First-principles data

- (101)-oriented α-cristobalite SiO2 with 4.9 single surface silanol groups per square nanometer, etch step (*O)3Si(NH2) + HF(g) + H2O(g) → (*O)2SiF(NH2) + *OH + H2O(g) (HF breaking the Si-O back bond, with H2O as the proton's relay), periodic slab with a lateral area of 1.63 nm²: HSE06-D3(BJ)//r2SCAN+rVV10 with a ωB97M-V cluster correction (remark: not checked against measurements; a proton is already shared or passed in the adsorbed state; other bonds change too) co-adsorption energy of both molecules before reaction (negative if bound) -1.47 eV
- amorphous Si2N2O terminated with 1.7 NH2, 3.4 OH and 3.4 NH groups per nm², etch step (*NH)2(*O)Si(OH) + H2O(g) + H2O(g) → (*NH)(*O)Si(OH)2 + *NH2 + H2O(g) (H2O breaking the Si-N back bond, with a second H2O as the proton's relay), Si site, starting coordination 2 O (1.62, 1.66 Å) + 2 N (1.70, 1.73 Å), rupture of the 1.73 Å bond, lateral cell area 1.18 nm²: HSE06-D3(BJ)//r2SCAN+rVV10 (remark: not checked against measurements; one patch of a glass that a learned potential made; one site of one small amorphous model; the surface is metastable, as it has a lower form) co-adsorption energy of both molecules before reaction (negative if bound) -1.41 eV, reaction energy (from the separated reactants to the separated products, at the best site found) -0.89 eV
- β-Si3N4(0001) with 6.0 Si-H and 6.0 NH per nm², etch step (*N)2(*NH)SiH + HF(g) + H2O(g) → (*N)2SiHF···*NH2 + H2O(g) (HF adding across the Si-N back bond (to *NH), with H2O as the proton's relay), 1.50 nm² cell: HSE06-D3(BJ)//r2SCAN+rVV10 (remark: not checked against measurements) co-adsorption energy of both molecules before reaction (negative if bound) -0.96 eV, reaction energy (from the separated reactants to the separated products) 0.08 eV, reaction energy (from the separated reactants to the adsorbed products, before desorption) -0.26 eV, desorption energy of the gaseous product 0.35 eV
- silicon (111) with a full monolayer of OH, one on each top-layer atom, etch step (*Si)3Si(OH) + HF(g) + H2O(g) → (*Si)2SiF(OH) + *SiH + H2O(g) (HF breaking the Si-Si back bond, with H2O as the proton's relay), periodic slab with a lateral area of 1.15 nm²: HSE06-D3(BJ)//r2SCAN+rVV10 with a CCSD(T) cluster correction (remark: not checked against measurements) co-adsorption energy of both molecules before reaction (negative if bound) -1.46 eV, reaction energy (from the separated reactants to the separated products) -0.73 eV, reaction energy (from the separated reactants to the adsorbed products, before desorption) -1.21 eV, desorption energy of the gaseous product 0.48 eV
- GaAs(100)-(2×2), ending in As dimers with one H each, etch step *Ga + *AsH + HF(g) + HF(g) → *Ga-F + *AsH-H + HF(g) (HF splitting its H-F bond over Ga and AsH, with a second HF as the proton's relay), 1.28 nm² cell: ωB97M-V//r2SCAN+rVV10 (remark: not checked against measurements) co-adsorption energy of both molecules before reaction (negative if bound) -0.77 eV, reaction energy (from the separated reactants to the separated products) -0.22 eV, reaction energy (from the separated reactants to the adsorbed products, before desorption) -0.69 eV, desorption energy of the gaseous product 0.47 eV
- H-terminated Ge(111) (one H per surface Ge atom), etch step (*Ge)SiH(OH)2 + HF(g) + H2O(g) → *GeH + H2O(g) + SiHF(OH)2(g) (HF breaking the last Si-Ge back bond, with H2O as the proton's relay), periodic slab with a lateral area of 1.25 nm²: RPBE//r2SCAN+rVV10 (remark: not checked against measurements) co-adsorption energy of both molecules before reaction (negative if bound) -0.62 eV, reaction energy (from the separated reactants to the separated products) -1.40 eV, reaction energy (from the separated reactants to the adsorbed products, before desorption) -1.45 eV, desorption energy of both gaseous products 0.05 eV